DFT results

Compound, Symmetry, Method, Remark, Result
Na2CeCoF8, P2/m, HSE06 hybrid DFT, -, highest Co on-site moment magnitude within atom-centered spheres 2.64 μ_B
CsTl2MoBr8, P2/m, HSE06 hybrid DFT, -, highest Mo on-site moment magnitude within atom-centered spheres 1.95 μ_B; highest Tl on-site moment magnitude within atom-centered spheres 0.18 μ_B
CsKNi2Cl8, R-3, HSE06 hybrid DFT, -, highest Ni on-site moment magnitude within atom-centered spheres 1.91 μ_B; highest Cl on-site moment magnitude within atom-centered spheres 0.19 μ_B
Ra2NdPtO6, Fm-3m, HSE06 hybrid DFT, 4f moments left out, highest Pt on-site moment magnitude within atom-centered spheres 0.35 μ_B